SrZnOSe (P63mc) was studied in r²SCAN, where its energy above the convex hull equals 0.0 meV atom⁻¹, its crystal binding energy relative to isolated atoms equals 4.16 eV/atom and its density ρ equals 4.98 g cm⁻³.